## HfO2 (amorphous, bare surface), O atom (bonded to H and C, and to Hf of the surface; donating an H bond to O) of intact adsorbed MeOH, areal coverage of 0.84 per square nanometer
PBEsol ΔSCF on r2SCAN+rVV10 geometries results
remark: not checked against measurements; one small patch, and a learned potential made the glass; at best metastable, as a reacted form is lower
core-level O 1s binding-energy shift (relative to O bonded to H and C in gaseous MeOH): -0.28 eV

## amorphous Ga2O3, O atom (neighbours Ga at 1.86 Å (which has 4 O), Ga at 1.87 Å (4 O), Ga at 1.92 Å (4 O); 2.07 Å from the defect) at an O vacancy (charge +2; the missing O was bonded to 3 Ga; nearest metals Ga at 2.1 Å, Ga at 2.2 Å, Ga at 3.0 Å, Ga at 3.1 Å and Ga at 3.3 Å)
r2SCAN ΔSCF results
remark: not checked against measurements; a learned potential made the glass; without the cell's charged background, about 0.2 eV higher per unit of positive charge
core-level O 1s binding-energy shift (relative to its element's mean in the defect-free film): 1.13 eV

## amorphous In-Zn oxide (In:Zn = 2:1), hydroxyl's O at interstitial H (charge +1)
r2SCAN ΔSCF results
remark: a learned potential made the glass; without the cell's charged background, about 0.2 eV higher per unit of positive charge; some sites aren't minima in HSE06; some sites include a lasting rearrangement of the glass
core-level O 1s binding-energy shift (relative to its element's mean in the defect-free film, mean over the 3 sites where it's bonded to 1 In and 1 Zn): 1.38 eV
core-level O 1s binding-energy shift (relative to its element's mean in the defect-free film, mean over the 4 sites where it's bonded to 1 In and 2 Zn): 1.70 eV

## amorphous gallium zinc oxide with an atomic Ga:Zn ratio of 1:2, O atom (neighbours Zn at 1.89 Å (which has 4 O), Zn at 1.98 Å (4 O), Zn at 2.04 Å (3 O), Zn at 2.14 Å (4 O); 2.98 Å from the defect) at interstitial H (charge -1; as H on metal; nearest metals Zn at 1.6 Å, Zn at 1.8 Å, Ga at 3.2 Å, Ga at 3.4 Å and Zn at 3.5 Å)
r2SCAN ΔSCF results
remark: not checked against measurements; a learned potential made the glass; usually not the lowest form at this charge; includes a lasting rearrangement of the glass; without the cell's charged background, about 0.2 eV higher per unit of positive charge
core-level O 1s binding-energy shift (relative to its element's mean in the defect-free film): -0.33 eV

## amorphous indium gallium oxide with an atomic In:Ga ratio of 1:2, O atom (neighbours Ga at 1.79 Å (which has 4 O), Ga at 1.83 Å (4 O), In at 2.08 Å (5 O)), defect-free quenched configuration #7
LAK ΔSCF on r2SCAN geometries results
remark: not checked against measurements; a learned potential made the glass
core-level O 1s binding-energy shift (relative to its element's mean in the defect-free film): 0.68 eV

## SiO2 on (001) silicon under 1.5% in-plane biaxial compression, O atom (bonded to 2 Si at 1.60 to 1.64 Å with an angle of 142°; 2.7 Å from the defect's centre; 1.7 Å into the Si from the interface) at interstitial O (charge 0; 0.1 Å into the Si from the interface) in a stack
HSE06 ΔSCF results
remark: atoms' shifts narrowly missed their lab check; one small model of the interface
core-level O 1s binding-energy shift (relative to the same atom without the defect): 0.30 eV

## amorphous InGaZnO_x (In/Ga/Zn molar ratio 2/1/2), O atom (neighbours Zn at 1.88 Å (which has 4 O), Zn at 1.88 Å (4 O), In at 2.03 Å (5 O); 2.48 Å from the defect) at interstitial H (charge -1; as H on metal; nearest metals In at 1.8 Å, In at 2.0 Å, Zn at 2.4 Å, Zn at 2.7 Å and In at 3.2 Å)
LAK ΔSCF on r2SCAN geometries results
remark: not checked against measurements; a learned potential made the glass; usually not the lowest form at this charge; without the cell's charged background, about 0.2 eV higher per unit of positive charge
core-level O 1s binding-energy shift (relative to its element's mean in the defect-free film): -0.79 eV

## amorphous Al2O3 on amorphous InGaZn4O7, O atom (bonded to 3 Al at 1.92 to 2.09 Å and 1 In at 2.04 Å; bonded to the added In; 1.9 Å into the amorphous Al2O3 from the interface) at In on Al's site (charge 0; 2.1 Å into the amorphous Al2O3 from the interface) in a stack
r2SCAN ΔSCF on HSE06 geometries results
remark: atoms' shifts narrowly missed their lab check; one small model of the interface
core-level O 1s binding-energy shift (relative to the same atom without the defect): -0.13 eV

## a-Al2O3 on a-InGa3Zn2O8, O atom (bonded to 3 Al at 1.74 to 1.99 Å; 2.5 Å from the defect's centre; 5.3 Å into the amorphous Al2O3 from the interface) at an O vacancy (charge +2; 5.2 Å into the amorphous Al2O3 from the interface) in a stack
r2SCAN ΔSCF on HSE06 geometries results
remark: atoms' shifts narrowly missed their lab check; one small model of the interface
core-level O 1s binding-energy shift (relative to the mean line inside the amorphous Al2O3 without the defect): 0.31 eV

## clean rutile TiO2(110) surface, O atom (in C5H7O2; bonded to C, and to Ti of the surface; one of 2 alike) of reacted acetylacetone (enol) (split into C5H7O2 (on Ti) and H (on O)), areal coverage of 0.87 per square nanometer
r2SCAN ΔSCF on r2SCAN+rVV10 geometries results
remark: not checked against measurements; other products may be lower
core-level O 1s binding-energy shift (relative to O bonded to C in gaseous Hacac): 0.25 eV
initial-state part of the O 1s shift (relative to O bonded to C in gaseous Hacac): 1.98 eV
final-state (screening) part of the O 1s shift (relative to O bonded to C in gaseous Hacac): -1.73 eV

## bare hexagonal La2O3(0001) surface, O atom (bonded to H and C, and to La of the surface; donating an H bond to O) of intact adsorbed MeOH, areal coverage of 0.83 per square nanometer
r2SCAN ΔSCF on r2SCAN+rVV10 geometries results
remark: its lab check passed, but had no case like this; the substrate's O line converged slowly; at best metastable, as a reacted form is lower; a little less sure, as it converged slowly
core-level O 1s binding-energy shift (relative to the substrate's own line): 3.92 eV
final-state (screening) part of the O 1s shift (relative to the substrate's own line): 1.99 eV

## bare NiSi(010), in the setting Pnma, whose b is the shortest axis, O atom (bonded to C and Ti, and to Si of the surface; one of 3 alike) of intact adsorbed Ti(OMe)4, coverage 0.89 per nm²
r2SCAN ΔSCF on r2SCAN+rVV10 geometries results
remark: not checked against measurements; the thin slab distorts; the surface is metastable, as it has a lower form; partly dissociated, with a bond stretched by over 18%
core-level O 1s binding-energy shift (relative to O bonded to C and Ti in gaseous Ti(OMe)4, after adding the adsorbate-free surface's work function): 0.61 eV
initial-state part of the O 1s shift (relative to O bonded to C and Ti in gaseous Ti(OMe)4, after adding the adsorbate-free surface's work function): 2.69 eV
final-state (screening) part of the O 1s shift (relative to O bonded to C and Ti in gaseous Ti(OMe)4, after adding the adsorbate-free surface's work function): -2.08 eV